DFT results

NH2 adsorbed on Ru(0001) precovered with 1.9 chd per nm², 1.59 nm² cell, chd: 1,3-cyclohexadiene
functional: RPBE//rev-vdW-DF2
remark: the same calculation in rev-vdW-DF2 missed its lab check on clean surfaces
formation energy (against NH3(g) and H2(g)): 0.00 eV

adsorbed cyclo-CH2CHCHCHCHCH on the (321) surface of molybdenum
functional: optB88-vdW//rev-vdW-DF2
remark: the same calculation in rev-vdW-DF2 missed its lab check
formation energy (against CH4(g) and H2(g)): 3.95 eV